Calculated properties

Compound, Symmetry, System, Theory, Result
Ag₄SrAs₂, R3̄m, -, PET-OMat-S (machine-learned potential), lowest optical phonon at the zone centre (negative if imaginary) 44.90 cm⁻¹
TaNb₂Bi₃, I4₁md, -, MACE-MPA-0 (machine-learned potential), lowest optical phonon at the zone centre (negative if imaginary) 27.13 cm⁻¹
RhPtNiAl3, P3m1, -, PBEsol, lowest optical phonon at the zone centre (negative if imaginary) 105.2 cm⁻¹
GaCl, C2/m, +1.2% shear strain between [100] and [010], HSE06+D3, lowest optical phonon at the zone centre (negative if imaginary) 71.34 cm⁻¹
BaSrCaMoO₆, F4̄3m, -, HSE06, lowest optical phonon at the zone centre (negative if imaginary) -152.1 cm⁻¹
Ag₂Zn₃Al₃, R32, -, PBEsol, lowest optical phonon at the zone centre (negative if imaginary) 63.89 cm⁻¹
NbTe₂IBr, P1̄, -, r²SCAN+D3(BJ), lowest optical phonon at the zone centre (negative if imaginary) 51.18 cm⁻¹
BaPtZnIn, R3m, "+1.5% uniaxial strain along [0001], other dimensions held", r2SCAN, lowest optical phonon at the zone centre (negative if imaginary) 57.62 cm⁻¹
ordered Sc₀.₇₅In₀.₂₅N, Cmmm, -, r2SCAN, lowest optical phonon at the zone centre (negative if imaginary) 139.7 cm⁻¹; mean lattice thermal conductivity at 300 K 16.02 W/(m K); mean lattice thermal conductivity at 300 K with a single isotope of each element 16.03 W/(m K)
CaTi₂Ir₂, I4/mmm, at 5 GPa, HSE06, lowest optical phonon at the zone centre (negative if imaginary) 114.3 cm⁻¹
YSeF, P6₃mc, -, SevenNet-0 (machine-learned potential), lowest optical phonon at the zone centre (negative if imaginary) 26.98 cm⁻¹
B5PAsSb3, R3m, +1.5% biaxial strain in the (10-10) plane, r2SCAN, lowest optical phonon at the zone centre (negative if imaginary) 71.67 cm⁻¹
Ti₂SiC, R3m, -, HSE12s, lowest optical phonon at the zone centre (negative if imaginary) 196.4 cm⁻¹
PbRuTeO₆, P312, -, SOGGA, lowest optical phonon at the zone centre (negative if imaginary) 81.76 cm⁻¹
Mg₂Ni₃As, R3̄m, -, PBEsol, lowest optical phonon at the zone centre (negative if imaginary) 115.7 cm⁻¹
Ti4AuC2Sb, P-6m2, -, PBEsol, lowest optical phonon at the zone centre (negative if imaginary) 62.29 cm⁻¹; resistivity from phonons at 300 K (in the basal plane) 31.47 μΩ cm; resistivity from phonons at 300 K (along c) 49.23 μΩ cm; electron-phonon coupling constant λ 0.491; electrons' mean free path at 300 K 4.923 nm